According to DFT-HSE06, Zr$_3$Ti$_3$Ge$_2$As [No. 189] (+1% (0001) biaxial strain) has a near-Fermi-level density of states (DOS, window half-width ≈ 0.2 eV) of 0.270 states/eV per atom, a strain energy E$_s$ of 2.431 meV atom⁻¹ and a direction-averaged in-plane stress σ$_{ip}$ (positive for tension) of 1.978 GPa.
At the DFT (LDA) level, HfTe4 [P4/mcc] shows a near-Fermi-level density of states (DOS, window half-width ≈ 0.2 eV) of 0.280 states/eV per atom.
At the HSE12s level, Nb$_2$W$_3$Cr$_4$ [No. 164] (remark: doubtful) shows a near-Fermi-level density of states (DOS, window half-width ≈ 0.2 eV) of 0.251 states/eV per atom.
At the rVV10 level, HfIrCu [No. 63] shows a near-Fermi-level density of states (DOS, window half-width ≈ 0.2 eV) of 0.555 states/eV per atom.